First-principles data

When the gas-phase reaction Si(NMe2)3(NEt2) → Si(NHEt)(NMe2)3 + C2H4 is calculated with ωB97M-V//PBE0-D3(BJ) (remark: not checked against measurements), the reaction enthalpy at 298 K is 75.7 kJ/mol, the Gibbs energy of reaction at 298 K and 1 bar is 24 kJ/mol, the Gibbs energy of reaction at 500 K and 1 bar is -12 kJ/mol and the Gibbs energy of reaction at 700 K and 1 bar is -47 kJ/mol.
When the gas-phase ligand exchange Zn(CH3)2 + Zn(C2H5)2 → Zn(C2H5)(CH3) + Zn(C2H5)(CH3) is calculated with CCSD(T)//ωB97X-D3(BJ) (remark: not checked against measurements), the reaction enthalpy at 298 K is 0.1 kJ/mol.
We ran RPBE//PBE0-D3(BJ) on the gas-phase reaction WOCl3 → WCl3 + O (remark: not checked against measurements) and found that its reaction enthalpy at 298 K is 681.9 kJ/mol.
When the gas-phase reaction GeH3Br → GeH2 + HBr is calculated with CCSD(T)//PBE0-D3(BJ) (remark: not checked against measurements), the reaction enthalpy at 298 K is 218.5 kJ/mol.
We ran PBE0-D3(BJ)//ωB97X-D3(BJ) on the gas-phase reaction Hf(CH3)2Cp2 + cyclo[NHSiH2NHSiH2] → Hf(cyclo[NSiH2NHSiH2])(CH3)Cp2 + CH4 (second reactant: a molecular model of a silazane ring of two Si; surface modeled: silicon nitride) (remark: not checked against measurements; a structure keeps a stray imaginary mode) and found that its reaction enthalpy at 298 K is -139.4 kJ/mol.
When the gas-phase reaction HF + Si(OSiH3)3 → H + SiF(OSiH3)3 (second reactant: a molecular model of an E′ centre, which is a threefold Si with an unpaired electron; surface modeled: silica) is calculated with CCSD(T)//ωB97X-D3(BJ) (remark: not checked against measurements), the reaction enthalpy at 298 K is -123.1 kJ/mol.
When the gas-phase reaction Mo(PhEt)2 → Mo(PhEt) + PhEt (PhEt: ethylbenzene) is calculated with r2SCAN+rVV10//PBE0-D3(BJ) (remark: not checked against measurements), the reaction enthalpy at 298 K is 364.1 kJ/mol.
When the gas-phase reaction RhCl(PF3)2 + SiH4 → RhH(PF3)2 + SiH3Cl is calculated with CCSD(T)//PBE0-D3(BJ) (remark: not checked against measurements), the reaction enthalpy at 298 K is 15.3 kJ/mol.
We ran CCSD(T)//PBE0-D3(BJ) on the gas-phase reaction Mo(NMe2)4 → MoH(NMe2)3 + MeN=CH2 (remark: not checked against measurements; a ground state's spin is unsure) and found that its reaction enthalpy at 298 K is 181.6 kJ/mol.
When the gas-phase insertion Al(CH3)2Cl + SiCl2 → Al(SiCl3)(CH3)2 is calculated with ωB97M-V//ωB97X-D3(BJ), the reaction enthalpy at 298 K is -61.9 kJ/mol, the Gibbs energy of reaction at 100 °C and 1 bar is 1.0 kJ/mol, the Gibbs energy of reaction at 200 °C and 1 bar is 18.9 kJ/mol, the Gibbs energy of reaction at 300 °C and 1 bar is 36.8 kJ/mol and the Gibbs energy of reaction at 400 °C and 1 bar is 54.7 kJ/mol.
When the metathesis reaction WCl$_5$(g) + SiH$_3$N(CH$_3$)$_2$(g) → W(N(CH$_3$)$_2$)Cl$_4$(g) + SiH$_3$Cl(g) is calculated with ωB97M-V//ωB97X-D3(BJ) (remark: not checked against measurements; strong spin-orbit coupling is left out), the reaction enthalpy at 298 K is -70.9 kJ/mol, the Gibbs energy of reaction at 100 °C and 1 bar is -69.0 kJ/mol, the Gibbs energy of reaction at 200 °C and 1 bar is -67.9 kJ/mol, the Gibbs energy of reaction at 300 °C and 1 bar is -66.8 kJ/mol and the Gibbs energy of reaction at 400 °C and 1 bar is -65.6 kJ/mol.
When the gas-phase reaction HfCpCl3 → HfCl3 + Cp is calculated with ωB97M-V//PBE0-D3(BJ) (remark: not checked against measurements), the reaction enthalpy at 298 K is 436.1 kJ/mol.
When the gas-phase reaction MoCl5 + Si(NH2)4 → Mo(NH2)Cl4 + SiCl(NH2)3 (second reactant: a molecular model of an amino group; surface modeled: silicon nitride) is calculated with ωB97M-V//ωB97X-D3(BJ) (remark: not checked against measurements), the reaction enthalpy at 298 K is -68.7 kJ/mol, the Gibbs energy of reaction at 100 °C and 1 bar is -74.1 kJ/mol, the Gibbs energy of reaction at 200 °C and 1 bar is -75.5 kJ/mol, the Gibbs energy of reaction at 300 °C and 1 bar is -77.0 kJ/mol and the Gibbs energy of reaction at 400 °C and 1 bar is -78.4 kJ/mol.
We ran ωB97M-V//ωB97X-D3(BJ) on the gas-phase addition MoO2Cl2 + NH3 → Mo(NH2O)(OH)Cl2 (remark: not checked against measurements) and found that its reaction enthalpy at 298 K is 163.0 kJ/mol, its Gibbs energy of reaction at 100 °C and 1 bar is 210.8 kJ/mol, its Gibbs energy of reaction at 200 °C and 1 bar is 223.9 kJ/mol, its Gibbs energy of reaction at 300 °C and 1 bar is 236.9 kJ/mol and its Gibbs energy of reaction at 400 °C and 1 bar is 249.7 kJ/mol.
We ran PBE0-D3(BJ) on the gas-phase reaction SiH3(nBu) → SiH4 + C4H8 (C4H8: 1-butene) (remark: not checked against measurements) and found that its reaction enthalpy at 298 K is 126.0 kJ/mol and its reaction entropy at 298 K and 1 bar is 139 J/(mol K).
When the gas-phase reaction MoCp2Cl2 → MoCp2Cl + Cl is calculated with rev-vdW-DF2//PBE0-D3(BJ) (remark: not checked against measurements), the reaction enthalpy at 298 K is 300.2 kJ/mol.